The (11-20) surface of TaNbN2 [P-6m2] (8.9 Å film) was studied in PET-MAD-S 1.6 (machine-learned potential), where its surface energy equals 2.6 J/m².
The Sb_Mg defect in tetragonal MgF2 (under -2.4% of biaxial strain in the (001) plane, 1 in 8) was studied in DFT (LDA) (remark: doubtful: it includes the strain energy of another functional's geometry), where its substitution energy equals 7.7 eV.
Ti2CuAl3 [Cm, #8] was studied in DFT (r2SCAN), where its density of states within about 0.4 eV of the Fermi level equals 0.654 states/eV per atom.
Within DFT (LDA), a neutral B interstitial in WGe2 [I4/mmm] (27-atom cell, W-rich) (remark: doubtful: it includes the strain energy of another functional's geometry) is found to have a defect formation energy of 3.4 eV.